We ran DFT (r2SCAN) on a Zr substitutional on Sc (Zr_Sc) (14-fold site) in rhombohedral Sc4Pt2NiZn (R-3m, No. 166) (1 in 16) and found that its density of states within about 0.4 eV of the Fermi level is 0.639 states/eV per atom.
We ran hybrid DFT (HSE06) on cubic Se (Pm-3m, No. 221) and found that its density of states within about 0.4 eV of the Fermi level is 0.441 states/eV per atom.